Calculations on CuAgTi2 [P4mm] (sheared by +1.12% between the [001] and [100] axes) with PET-OMat-S (machine-learned potential) yield an energy relative to the unstrained cell of 0.508 meV/atom and a shear stress of 0.921 GPa.
Calculations on Sn2SSe [Pmm2] (-1.5% axial strain in the [001] direction) with SevenNet-0 (machine-learned potential) yield an energy relative to the unstrained cell of 0.328 meV/atom and a uniaxial stress, positive in tension of -0.271 GPa.
With PET-MAD-S 1.6 (machine-learned potential), we obtain for MoNbN2 [P-3m1] (ε_biax = +2.4% in the (10-10) plane) an energy relative to the unstrained cell of 22.07 meV/atom and a mean in-plane stress, positive in tension of 14.28 GPa.
In the lab, Ir (Fm-3m) shows a longitudinal speed of sound of 5.444 km/s (298 K, quasi-isotropic), a transverse speed of sound of 3.145 km/s (298 K, quasi-isotropic) and a Debye temperature of 420 K (cubic). Calculations on fcc Ir [Fm-3m] with PET-OMat-S (machine-learned potential) yield a longitudinal speed of sound in a polycrystal of 5.311 km/s, a transverse speed of sound in a polycrystal of 3.122 km/s and an elastic Debye temperature of 422.3 K.
With DFT (PBEsol), we obtain for SrBa3Si8 [Cmmm] a lattice constant a of 8.321 Å, a lattice constant b of 9.830 Å, a lattice constant c of 7.018 Å, a density of 4.190 g/cm³ and a mean distance to the nearest neighbour of 2.702 Å.
With PET-MAD-S 1.6 (machine-learned potential), we obtain for Na6ZnCd2 [C2/m] (remark: without LO-TO splitting) a highest zone-center phonon of 195 cm⁻¹.
Calculations on CsCl-type InRh with MACE-MPA-0 (machine-learned potential) yield a shear modulus (Hill average) of 46.77 GPa, a Young's modulus (Hill average) of 126.5 GPa, an elastic constant C11 of 172.8 GPa, an elastic constant C12 of 127.1 GPa, an elastic constant C44 of 75.25 GPa and a Poisson's ratio (Hill average) of 0.352.
Calculations on AuCu3-type Pd3Sc with DFT (PBE) (remark: without LO-TO splitting) yield a highest zone-center phonon of 199 cm⁻¹.
Calculations on W2S3Se [P3m1] (+1% uniaxial strain along [11-20]) with PBE+D3(BJ) yield a calculated smallest direct gap of 1.391 eV.
Calculations on CoPd3Ge2Si2 [Pm] (at 9 GPa) with LDA (VWN) yield a density of states within about 0.2 eV of the Fermi level of 0.286 states/eV per atom.
Calculations on Ru2Rh [C2/c] with DFT (PBEsol) yield a density of states within about 0.2 eV of the Fermi level of 0.872 states/eV per atom.
With PET-MAD-S 1.6 (machine-learned potential), we obtain for In8P7As [R3] a volume of 24 Å³ per atom.
With DFT (PBEsol), we obtain for TaAlO4 [P-4m2] (under 4.5 GPa pressure) a change in volume of -2.130 %.
Experiment gives HfSe2 (P-3m1) a = 3.748 Å (CdI2 type) and a density of 7.46 g/cm³. Calculations on 1T-HfSe2 [P-3m1] with PBE+D3(BJ) yield a lattice constant a of 3.713 Å, a lattice constant c of 6.081 Å, a density of 7.695 g/cm³ and a mean distance to the nearest neighbour of 2.666 Å.
With r2SCAN meta-GGA, we obtain for vacancy-ordered double perovskite Cs2TeCl6 (+2% biaxial strain in (001), no Poisson relaxation) an energy relative to the unstrained cell of 2.038 meV/atom and a mean in-plane stress, positive in tension of 0.462 GPa.
Calculations on SnSi3C4 [Pmm2] with PBE+D3(BJ) (remark: without LO-TO splitting) yield a highest zone-center phonon of 857 cm⁻¹.